- Ge (Fd-3m), ordered alloy with S on 1 of 16 Ge sites, neutral Ge15S cell of symmetry F-43m, in shear on (111) along [11-2], other stresses relaxed: r2SCAN relative change in shear-plane spacing at 21% shear strain 0.9 %, relative change in shear-plane spacing at 24.5% shear strain 0.9 %, relative change in shear-plane spacing at 26.2% shear strain 0.8 %, relative change in shear-plane spacing at 28% shear strain 0.6 %, relative change in shear-plane spacing at 29.8% shear strain 0.5 %, relative change in shear-plane spacing at 31.5% shear strain 0.3 %
- Pt₂Si (I4/mmm, no. 139), in shear on (010) along [100], other stresses relaxed: r2SCAN relative change in shear-plane spacing at 1.4% shear strain 0.1 %, relative change in shear-plane spacing at 2.4% shear strain 0.2 %, relative change in shear-plane spacing at 3% shear strain 0.2 %, relative change in shear-plane spacing at 3.5% shear strain 0.3 %, relative change in shear-plane spacing at 3.9% shear strain 0.4 %
- TiSi₂ (Cmcm, no. 63), C49 structure, axes a < c < b, in shear on (010) along [001], other stresses relaxed: r2SCAN relative change in shear-plane spacing at 18.5% shear strain 3.3 %, relative change in shear-plane spacing at 19.2% shear strain 3.6 %, relative change in shear-plane spacing at 20.1% shear strain 4.0 %, relative change in shear-plane spacing at 21% shear strain 4.5 %
- GaAs (F4̄3m, no. 216), ordered alloy formed by replacing 1 out of every 8 As atoms with P, neutral Ga8As7P cell of symmetry F-43m, in shear on (111) along [11-2], other stresses relaxed: r2SCAN relative change in shear-plane spacing at 1.4% shear strain 0.0 %, relative change in shear-plane spacing at 3.5% shear strain 0.0 %, relative change in shear-plane spacing at 7% shear strain 0.1 %, relative change in shear-plane spacing at 10.5% shear strain 0.1 %, relative change in shear-plane spacing at 14% shear strain 0.2 %, relative change in shear-plane spacing at 17.5% shear strain 0.2 %
- SiO₂ (P4₁2₁2, no. 92), α-cristobalite structure, in shear on (010) along [100], other stresses relaxed: r2SCAN relative change in shear-plane spacing at 1.4% shear strain 0.0 %, relative change in shear-plane spacing at 3.5% shear strain -0.1 %, relative change in shear-plane spacing at 7% shear strain -0.3 %, relative change in shear-plane spacing at 10.5% shear strain -0.6 %, relative change in shear-plane spacing at 14% shear strain -1.1 %, relative change in shear-plane spacing at 17.5% shear strain -1.8 %
- SrF₂ (Fm3̄m, no. 225), fluorite-type structure, in shear on (001) along [110], other stresses relaxed: r2SCAN (remark: past the first instability in r2SCAN) relative change in shear-plane spacing at 24.5% shear strain 1.6 %, relative change in shear-plane spacing at 28% shear strain 2.5 %, relative change in shear-plane spacing at 31.5% shear strain 3.7 %
- SiC (P6₃mc, no. 186), 6H polytype, in shear on (0001) along [1-100], other stresses relaxed: r2SCAN relative change in shear-plane spacing at 1.4% shear strain 0.0 %, relative change in shear-plane spacing at 3.5% shear strain 0.0 %, relative change in shear-plane spacing at 7% shear strain 0.1 %, relative change in shear-plane spacing at 10.5% shear strain 0.2 %, relative change in shear-plane spacing at 14% shear strain 0.4 %, relative change in shear-plane spacing at 17.5% shear strain 0.5 %
- TiAl (P4/mmm, no. 123), L10 structure, in shear on (110) along [1-10], other stresses relaxed: r2SCAN (remark: run without spin, though a magnetic state lies lower at the highest stress) relative change in shear-plane spacing at 1.4% shear strain 0.0 %, relative change in shear-plane spacing at 3.5% shear strain -0.1 %, relative change in shear-plane spacing at 7% shear strain -0.4 %, relative change in shear-plane spacing at 10.5% shear strain -0.8 %, relative change in shear-plane spacing at 14% shear strain -1.2 %, relative change in shear-plane spacing at 17.5% shear strain -1.7 %
- ZrAl₃ (I4/mmm, no. 139), D023 structure, in shear on (001) along [010], other stresses relaxed: r2SCAN relative change in shear-plane spacing at 1.4% shear strain 0.0 %, relative change in shear-plane spacing at 3.5% shear strain 0.1 %, relative change in shear-plane spacing at 7% shear strain 0.3 %, relative change in shear-plane spacing at 10.5% shear strain 0.7 %, relative change in shear-plane spacing at 14% shear strain 1.1 %, relative change in shear-plane spacing at 17.5% shear strain 1.6 %
- Si3N4 (P31c), α-Si3N4-type structure, in shear on (0001) along [11-20], other stresses relaxed: r2SCAN (remark: the indices depend on the axes' setting, which may be turned 180° about c from the usual one) relative change in shear-plane spacing at 1.4% shear strain 0.0 %, relative change in shear-plane spacing at 3.5% shear strain 0.0 %, relative change in shear-plane spacing at 7% shear strain -0.1 %, relative change in shear-plane spacing at 10.5% shear strain -0.3 %, relative change in shear-plane spacing at 14% shear strain -0.5 %, relative change in shear-plane spacing at 17.5% shear strain -0.7 %
- Pd₂Al₃ (P3̄m1, no. 164), D513 structure, in shear on (11-20) along [0001], other stresses relaxed: r2SCAN (remark: the indices depend on the axes' setting, which may be turned 180° about c from the usual one) relative change in shear-plane spacing at 1.4% shear strain 0.0 %, relative change in shear-plane spacing at 3.5% shear strain 0.1 %, relative change in shear-plane spacing at 7% shear strain 0.3 %, relative change in shear-plane spacing at 10.5% shear strain 0.6 %, relative change in shear-plane spacing at 14% shear strain 1.0 %, relative change in shear-plane spacing at 17.5% shear strain 1.2 %
- AlN (P63mc), ordered alloy with Sb on 1 of 8 N sites, wurtzite structure, neutral Al8N7Sb cell of symmetry P3m1, in shear on (10-10) along [-12-10], other stresses relaxed: r2SCAN relative change in shear-plane spacing at 1.4% shear strain 0.0 %, relative change in shear-plane spacing at 3.5% shear strain 0.1 %, relative change in shear-plane spacing at 7% shear strain 0.4 %, relative change in shear-plane spacing at 10.5% shear strain 1.0 %, relative change in shear-plane spacing at 14% shear strain 1.7 %, relative change in shear-plane spacing at 17.5% shear strain 2.5 %